Calculated properties

compound; case; method; remark; result
H₃PO₄-induced Si–C bond rupture in Si(OH)F₂-CH₂SiH₃ (a molecular model of SiC or SiCO) in aqueous media; 3 additional explicit H₂O, etchant at 1 mol L⁻¹, associative reaction path; LC-ωPBE-D3(BJ)/SMD//B3LYP-D4; this method missed its lab check; "reactant-complex free energy at 25 °C, referenced to the free reactants 16.4 kJ mol⁻¹; Gibbs energy of activation Δ‡G for TS1 measured from the isolated reactants (formation of the Si-O bond, 25 °C) 39.2 kJ mol⁻¹; relative Gibbs energy of the intermediate adduct (25 °C, separated reactants taken as zero) 33.6 kJ mol⁻¹; ΔG‡ of TS2 for Si–C cleavage with 2 H transfers at 25 °C, measured from the separated reactants 160.4 kJ mol⁻¹; free energy of the product complex with respect to the isolated reactants at 25 °C -49.7 kJ mol⁻¹"
bare Mo(110); C atom (bonded to H and 2 C, and to Mo of the surface) of intact adsorbed HfCp(NMe2)3, coverage 0.89 per nm²; PBEsol ΔSCF on r²SCAN+rVV10 geometries; "its lab check passed, but had no case like this; partly dissociated, with a bond stretched by over 18%"; C 1s binding energy (referenced to the Fermi level, calibrated to one measured line) 284.30 eV